- low-density a-InGaZnO4 (ρ = 5.53 g/cm³), Ga atom (with a share of the trapped electrons; neighbours O at 1.84, 1.90 and 1.93 Å; nearest metal Zn at 2.34 Å; 1.7 Å from the defect) at an O vacancy (charge 0; the missing O was bonded to 2 Ga and 3 Zn; nearest metals Zn at 1.7 Å, Ga at 1.7 Å, Ga at 2.3 Å, Zn at 2.4 Å and Zn at 2.5 Å): DFT (r2SCAN) (remark: such values missed their lab check; a learned potential made the glass) C_Q (e²qQ/h) of ⁷¹Ga -10.3 MHz, electric-field-gradient (EFG) asymmetry η 0.69
- glassy Ga2O3, Ga atom (bonded to 5 O; 3.25 Å from the defect) at an O vacancy (charge 0; the missing O was bonded to 3 Ga; nearest metals Ga at 1.5 Å, Ga at 1.7 Å, Ga at 2.2 Å, Ga at 3.3 Å and Ga at 3.5 Å): HSE06 on r2SCAN geometries (remark: such values missed their lab check; a learned potential made the glass) C_Q (e²qQ/h) of ⁷¹Ga -15.7 MHz
- amorphous In-Ga-Zn oxide (In:Ga:Zn = 2:1:2), Ga atom (bonded to 4 O; 3.69 Å from the defect) at an O vacancy holding one H (charge -1; as H on metal; the missing O was bonded to 1 In, 1 Ga and 2 Zn; nearest metals Ga at 1.5 Å, In at 1.9 Å, Zn at 2.2 Å, In at 3.0 Å and In at 3.6 Å): DFT (r2SCAN) (remark: such values missed their lab check; a learned potential made the glass; metals trap two of the electrons, and in HSE06 such forms are almost never as stable as charge +1) C_Q (e²qQ/h) of ⁷¹Ga 12.5 MHz, electric-field-gradient (EFG) asymmetry η 0.84
- amorphous In-Ga-Zn oxide (In:Ga:Zn = 1:2:1), Ga atom (bonded to 5 O at 1.87 to 2.03 Å), defect-free, quenched sample 1: HSE06 on r2SCAN geometries (remark: such values missed their lab check; a learned potential made the glass) C_Q (e²qQ/h) of ⁷¹Ga 9.0 MHz
- amorphous ternary oxide containing gallium and zinc in a mole ratio of 5 to 1, Ga atom (bonded to 4 O at 1.79 to 1.98 Å), defect-free, quenched sample 1: HSE06 on r2SCAN geometries (remark: such values missed their lab check; a learned potential made the glass) C_Q (e²qQ/h) of ⁷¹Ga 27.9 MHz
- amorphous multicomponent oxide with In, Ga and Zn cations in a mole ratio of 2:2:1, Ga atom (bonded to 4 O; 3.28 Å from the defect) at interstitial H (charge -1; as H on metal; nearest metals Ga at 1.8 Å, Zn at 1.9 Å, In at 2.0 Å, Ga at 3.3 Å and Zn at 3.7 Å): DFT (r2SCAN) (remark: such values missed their lab check; a learned potential made the glass; usually not the lowest form at this charge) C_Q (e²qQ/h) of ⁷¹Ga -11.5 MHz, electric-field-gradient (EFG) asymmetry η 0.44
- amorphous multicomponent oxide with In, Ga and Zn cations in a mole ratio of 4:2:3, Ga atom (bonded to 4 O; 2.70 Å from the defect) at interstitial H (charge +1; as a hydroxyl; nearest metals In at 2.7 Å, Ga at 2.7 Å, In at 2.8 Å, In at 2.8 Å and Ga at 3.2 Å): HSE06 on r2SCAN geometries (remark: such values missed their lab check; a learned potential made the glass) C_Q (e²qQ/h) of ⁷¹Ga 10.2 MHz
- amorphous In-Ga-Zn oxide (In:Ga:Zn = 2:3:1), Ga atom (bonded to 4 O at 1.82 to 1.88 Å) (the lower in coupling of 2 such), defect-free, quenched sample 1: r2SCAN with semicore states (remark: such values missed their lab check; a learned potential made the glass) C_Q (e²qQ/h) of ⁷¹Ga -11.5 MHz
- amorphous ternary oxide containing indium and gallium in a mole ratio of 1 to 2, Ga atom (bonded to 5 O at 1.82 to 2.03 Å), defect-free, quenched sample 1: DFT (r2SCAN) (remark: such values missed their lab check; a learned potential made the glass) C_Q (e²qQ/h) of ⁷¹Ga -35.6 MHz, electric-field-gradient (EFG) asymmetry η 0.61
- amorphous multicomponent oxide with In, Ga and Zn cations in a mole ratio of 1:1:4, Ga atom (with a share of the trapped electrons; neighbours O at 1.89, 1.91 and 1.94 Å; nearest metal Zn at 2.93 Å; 2.48 Å from the defect) at interstitial H (charge -1; as a hydroxyl; nearest metals Ga at 2.5 Å, In at 2.5 Å, In at 2.6 Å, In at 2.7 Å and Zn at 2.8 Å): DFT (r2SCAN) (remark: such values missed their lab check; a learned potential made the glass; it may ionize in a larger cell; metals trap two of the electrons, and in HSE06 such forms are almost never as stable as charge +1; includes a lasting rearrangement of the glass) C_Q (e²qQ/h) of ⁷¹Ga -9.7 MHz, electric-field-gradient (EFG) asymmetry η 0.62
- amorphous multicomponent oxide with In, Ga and Zn cations in a mole ratio of 1:3:6, Ga atom (bonded to 4 O; to 5 O without the defect; 3.79 Å from the defect) at an O vacancy (charge +2; the missing O was bonded to 1 Ga and 2 Zn; nearest metals Ga at 1.8 Å, Zn at 2.6 Å, Zn at 3.0 Å, Zn at 3.3 Å and Zn at 3.5 Å): DFT (r2SCAN) (remark: such values missed their lab check; a learned potential made the glass; includes a lasting rearrangement of the glass) C_Q (e²qQ/h) of ⁷¹Ga 17.2 MHz, electric-field-gradient (EFG) asymmetry η 0.80
- amorphous multicomponent oxide with In, Ga and Zn cations in a mole ratio of 4:1:1, Ga atom (bonded to 4 O; 3.78 Å from the defect) at interstitial H (charge -1; as H on metal; nearest metals Zn at 1.7 Å, Ga at 1.7 Å, Zn at 2.3 Å, Zn at 2.7 Å and Ga at 3.1 Å): DFT (r2SCAN) (remark: such values missed their lab check; a learned potential made the glass; usually not the lowest form at this charge) C_Q (e²qQ/h) of ⁷¹Ga 19.0 MHz, electric-field-gradient (EFG) asymmetry η 0.80